DFT results

## rhombohedral IrRbTe2 (#166), 193Ir Mössbauer spectrum
r2SCAN+rVV10 results
ΔEQ(Ir): 1.58 mm/s
electric field gradient (EFG) Vzz at iridium nuclei: 10.2 ×10²¹ V/m²
quadrupole asymmetry parameter for iridium: 0.00

## tetragonal AuPt6W (#123), 197Au Mössbauer spectrum
r2SCAN results
ΔEQ(Au): 0.83 mm/s
electric field gradient (EFG) Vzz at gold nuclei: 7.78 ×10²¹ V/m²
quadrupole asymmetry parameter for gold: 0.00

## Mg2Au2Bi (P4/mbm), 197Au Mössbauer spectrum
r2SCAN results
ΔEQ(Au): -1.39 mm/s
electric field gradient (EFG) Vzz at gold nuclei: -12.8 ×10²¹ V/m²
quadrupole asymmetry parameter for gold: 0.36

## hexagonal Al3Cu2IrZr3 (#189), 193Ir Mössbauer spectrum
r2SCAN results
ΔEQ(Ir): -2.09 mm/s
electric field gradient (EFG) Vzz at iridium nuclei: -13.5 ×10²¹ V/m²
quadrupole asymmetry parameter for iridium: 0.00

## Y2Fe3Ir2B4 (Fmmm), 193Ir Mössbauer spectrum
r2SCAN results
ΔEQ(Ir): 3.25 mm/s
electric field gradient (EFG) Vzz at iridium nuclei: 21.1 ×10²¹ V/m²
quadrupole asymmetry parameter for iridium: 0.01

## tetragonal IrNiCr2 (#123), 193Ir Mössbauer spectrum
r2SCAN results
ΔEQ(Ir): -0.01 mm/s
electric field gradient (EFG) Vzz at iridium nuclei: -0.054 ×10²¹ V/m²
quadrupole asymmetry parameter for iridium: 0.00

## Y5Ir2Pd (I4/mcm), 193Ir Mössbauer spectrum
r2SCAN results
ΔEQ(Ir): -2.82 mm/s
electric field gradient (EFG) Vzz at iridium nuclei: -17.9 ×10²¹ V/m²
quadrupole asymmetry parameter for iridium: 0.37

## tetragonal AuPd12Mn3 (#123), 197Au Mössbauer spectrum
r2SCAN results
ΔEQ(Au): 0.15 mm/s

## orthorhombic AuGd2 (#62), 197Au Mössbauer spectrum
r2SCAN results
ΔEQ(Au): -1.65 mm/s
electric field gradient (EFG) Vzz at gold nuclei: -15.0 ×10²¹ V/m²
quadrupole asymmetry parameter for gold: 0.48

## AgAu2O4 (I41/a), 197Au Mössbauer spectrum
r2SCAN results
ΔEQ(Au): 1.22 mm/s
electric field gradient (EFG) Vzz at gold nuclei: 11.1 ×10²¹ V/m²
quadrupole asymmetry parameter for gold: 0.46

## tetragonal IrRbCs2O4 (#119), 193Ir Mössbauer spectrum
r2SCAN results
ΔEQ(Ir): 4.13 mm/s
electric field gradient (EFG) Vzz at iridium nuclei: 26.8 ×10²¹ V/m²
quadrupole asymmetry parameter for iridium: 0.00

## monoclinic AuBaLiS2 (#13), 197Au Mössbauer spectrum
r2SCAN+rVV10 results
ΔEQ(Au): -6.00 mm/s
electric field gradient (EFG) Vzz at gold nuclei: -56.4 ×10²¹ V/m²
quadrupole asymmetry parameter for gold: 0.16

## IrPdZnGa (P4mm), 193Ir Mössbauer spectrum
r2SCAN results
ΔEQ(Ir): 0.11 mm/s

## monoclinic Bi4AuPt (#14), 197Au Mössbauer spectrum
r2SCAN+rVV10 results
ΔEQ(Au): -0.16 mm/s

## tetragonal AuRbH2 (#140), 197Au Mössbauer spectrum
r2SCAN results
ΔEQ(Au): -10.21 mm/s
electric field gradient (EFG) Vzz at gold nuclei: -96.2 ×10²¹ V/m²
quadrupole asymmetry parameter for gold: 0.05

## LaAuZn (P-6m2), 197Au Mössbauer spectrum
r2SCAN results
ΔEQ(Au): 4.68 mm/s
electric field gradient (EFG) Vzz at gold nuclei: 44.1 ×10²¹ V/m²
quadrupole asymmetry parameter for gold: 0.00

## rhombohedral IrFe3Hf2 (#166), 193Ir Mössbauer spectrum
r2SCAN results
ΔEQ(Ir): -3.16 mm/s
electric field gradient (EFG) Vzz at iridium nuclei: -20.5 ×10²¹ V/m²
quadrupole asymmetry parameter for iridium: 0.00

## hexagonal AuHf6As2 (#189), 197Au Mössbauer spectrum
r2SCAN results
ΔEQ(Au): 1.08 mm/s
electric field gradient (EFG) Vzz at gold nuclei: 10.2 ×10²¹ V/m²
quadrupole asymmetry parameter for gold: 0.00

## rhombohedral AuAgPdBa (#160), 197Au Mössbauer spectrum
r2SCAN results
ΔEQ(Au): 3.64 mm/s
electric field gradient (EFG) Vzz at gold nuclei: 34.3 ×10²¹ V/m²
quadrupole asymmetry parameter for gold: 0.00

## orthorhombic GaIrB (#63), 193Ir Mössbauer spectrum
r2SCAN results
ΔEQ(Ir): -2.54 mm/s
electric field gradient (EFG) Vzz at iridium nuclei: -16.1 ×10²¹ V/m²
quadrupole asymmetry parameter for iridium: 0.36

## hexagonal AlAu2Y (#194), 197Au Mössbauer spectrum
r2SCAN results
ΔEQ(Au): 0.44 mm/s
electric field gradient (EFG) Vzz at gold nuclei: 4.11 ×10²¹ V/m²
quadrupole asymmetry parameter for gold: 0.00

## triclinic AuSbF6 (#2), 197Au Mössbauer spectrum
r2SCAN results
ΔEQ(Au): -1.21 mm/s
electric field gradient (EFG) Vzz at gold nuclei: -10.3 ×10²¹ V/m²
quadrupole asymmetry parameter for gold: 0.85

## SrLaAu2 (P4/mmm), 197Au Mössbauer spectrum
r2SCAN results
ΔEQ(Au): -0.59 mm/s
electric field gradient (EFG) Vzz at gold nuclei: -5.47 ×10²¹ V/m²
quadrupole asymmetry parameter for gold: 0.35

## tetragonal AuRuBaP (#129), 197Au Mössbauer spectrum
r2SCAN results
ΔEQ(Au): 4.63 mm/s
electric field gradient (EFG) Vzz at gold nuclei: 43.6 ×10²¹ V/m²
quadrupole asymmetry parameter for gold: 0.00

## monoclinic AuAsTe (#8), 197Au Mössbauer spectrum
r2SCAN+rVV10 results
ΔEQ(Au): 2.61 mm/s
electric field gradient (EFG) Vzz at gold nuclei: 23.9 ×10²¹ V/m²
quadrupole asymmetry parameter for gold: 0.41

## orthorhombic AuSc (#62), 197Au Mössbauer spectrum
r2SCAN results
ΔEQ(Au): 2.49 mm/s
electric field gradient (EFG) Vzz at gold nuclei: 21.9 ×10²¹ V/m²
quadrupole asymmetry parameter for gold: 0.67

## monoclinic IrK3F6 (#14), 193Ir Mössbauer spectrum
r2SCAN results
ΔEQ(Ir): 0.26 mm/s
electric field gradient (EFG) Vzz at iridium nuclei: 1.58 ×10²¹ V/m²
quadrupole asymmetry parameter for iridium: 0.63

## hexagonal Zn2IrSi (#194), 193Ir Mössbauer spectrum
r2SCAN results
ΔEQ(Ir): -0.33 mm/s
electric field gradient (EFG) Vzz at iridium nuclei: -2.15 ×10²¹ V/m²
quadrupole asymmetry parameter for iridium: 0.00

## monoclinic Zn4AuAg5 (#12), 197Au Mössbauer spectrum
r2SCAN results
ΔEQ(Au): 1.27 mm/s
electric field gradient (EFG) Vzz at gold nuclei: 11.6 ×10²¹ V/m²
quadrupole asymmetry parameter for gold: 0.45

## monoclinic AuRhSr3 (#14), 197Au Mössbauer spectrum
r2SCAN results
ΔEQ(Au): -0.95 mm/s
electric field gradient (EFG) Vzz at gold nuclei: -8.90 ×10²¹ V/m²
quadrupole asymmetry parameter for gold: 0.20

## tetragonal InIr2Si2 (#139), 193Ir Mössbauer spectrum
r2SCAN results
ΔEQ(Ir): -3.81 mm/s
electric field gradient (EFG) Vzz at iridium nuclei: -24.7 ×10²¹ V/m²
quadrupole asymmetry parameter for iridium: 0.00

## tetragonal Au2Ag2Ca (#139), 197Au Mössbauer spectrum
r2SCAN results
ΔEQ(Au): -3.38 mm/s
electric field gradient (EFG) Vzz at gold nuclei: -31.8 ×10²¹ V/m²
quadrupole asymmetry parameter for gold: 0.00